DFT results

## tetragonal GeSnSeTe [P4/mmm]
PET-MAD-S 1.6 (machine-learned potential) results
bulk modulus B: 47 GPa

## Hf5Pt3Si8 [Pm]
PET-OMAD-S (machine-learned potential) results
bulk modulus B: 147 GPa

## cubic La-Pb compound LaPb₃ [Pm3̄m], on the lattice of LaSn3
PBEsol results
bulk modulus B: 84 GPa

## orthorhombic strontium niobium ruthenium oxide Sr₃NbRu₂O₉ [Cmmm]
MACE-MPA-0 (machine-learned potential) results
bulk modulus B: 154 GPa

## hexagonal Au-Co-Sn compound Au₂CoSn [P6̄m2]
PET-OMat-S (machine-learned potential) results
remark: not the ground state; doubtful: it relaxed to a cell whose proportions differ from the given one's by over 8%
bulk modulus B: 84 GPa

## cubic Ba-Ca compound BaCa₃ [Fm3̄m]
MACE-MPA-0 (machine-learned potential) results
bulk modulus B: 14 GPa

## Al4PAs2Sb [P3m1]
r²SCAN results
bulk modulus B: 72 GPa

## orthorhombic iron cobalt silicide FeCoSi₄ [Imma]
MACE-MPA-0 (machine-learned potential) results
bulk modulus B: 165 GPa

## cubic KBaHfNbO₆ [F4̄3m]
MACE-MPA-0 (machine-learned potential) results
bulk modulus B: 162 GPa

## tetragonal In₄PSb₃ [P4̄m2]
WC results
bulk modulus B: 47 GPa

## hexagonal lithium sodium copper telluride LiNa₂CuTe₂ [P6̄m2]
PET-OMat-S (machine-learned potential) results
bulk modulus B: 26 GPa

## trigonal barium dichloride [P3̄m1]
LDA results
bulk modulus B: 18 GPa
experiment: BaCl2 (Pnma): bulk modulus = 47.2 GPa